Calculated properties

InGaSe3 (Cmc21) by PBEsol+D3(BJ) -> hole mass (harmonic mean over directions) 0.603 m_e
In3AlNAs3 (Cm) by PET-OMat-S (machine-learned potential) -> lowest optical phonon at the zone centre (negative if imaginary) 33.80 cm⁻¹